Simulation summary

(101̄0)-oriented Pt₃Ba surface [R3̄m, rhombohedral], 7.9 Å film / HSE12s (remark: doubtful) / DOS near E_F (about ±0.2 eV): 0.455 states/eV per atom
Mo₃Ta₂ [I4/mmm, tetragonal], Re(Mo) (14-fold site), 1 in 15 / r²SCAN+SOC / energy of substitution: -0.46 eV